DFT results

According to rev-vdW-DF2, Sc(C2H5)Cp2 adsorbed on Al/Sc-terminated Al3Sc(111) (remark: some starts fell apart, so it may be short-lived) has a closest Sc(ads)–Al(surf) contact of 3.18 Å, a shortest Sc_ads–Sc_surf distance of 3.66 Å, a closest C(ads)–Al(surf) contact of 2.15 Å, a closest C(ads)–Sc(surf) contact of 2.75 Å, a closest H(ads)–Sc(surf) contact of 2.17 Å and a longest scandium-carbon bond length in the adsorbate of 2.70 Å.